| crystal | symmetry | functional | atomic volume [Å³/atom] |
|---|---|---|---|
| CdSbAsO5 | P-1 | MACE-MPA-0 (machine-learned potential) | 15.3 |
| ordered GeMgSeS₀.₅Te₀.₅ | Cm | GGA-PBEsol | 21.6 |
| Y₆Co₃Pd₂AuC₃ | C2/m | r²SCAN | 17.8 |
| Bi4Sb2Se4S2Te3 | P-1 | r²SCAN+D3(BJ) | 29.6 |